DFT results

PET-OMat-S (machine-learned potential) run on Ta2IrCo3 (R-3m, #166) finished: arithmetic mean of the Voigt and Reuss shear moduli = 120.7 GPa, VRH Young's modulus = 310.8 GPa, elastic constant C11 = 419.7 GPa, elastic constant C12 = 158.0 GPa, elastic constant C13 = 168.7 GPa, elastic constant C33 = 372.7 GPa
PET-MAD-S 1.6 (machine-learned potential) run on TlCdRhI6 (P312, #149) finished: arithmetic mean of the Voigt and Reuss shear moduli = 5.95 GPa, VRH Young's modulus = 15.66 GPa, elastic constant C11 = 31.40 GPa, elastic constant C12 = 16.67 GPa, elastic constant C13 = 9.69 GPa, elastic constant C33 = 12.43 GPa
MACE-MPA-0+D3(BJ) (machine-learned potential) run on H2InI3Br2 (P1, #1) finished: arithmetic mean of the Voigt and Reuss shear moduli = 3.79 GPa, VRH Young's modulus = 9.40 GPa, max. Γ phonon freq. (computed cell) = 1913 cm-1, E_mix (ref. H2InI5 and H2InBr5, both P1) = 6.182 meV atom⁻¹, Poisson's ratio (Hill) = 0.241
PET-OMAD-S (machine-learned potential) run on RbLiHgTe2 (I-4m2, #119) finished: arithmetic mean of the Voigt and Reuss shear moduli = 9.22 GPa, VRH Young's modulus = 23.97 GPa, elastic constant C11 = 43.01 GPa, elastic constant C12 = 7.95 GPa, elastic constant C13 = 12.39 GPa, elastic constant C33 = 29.65 GPa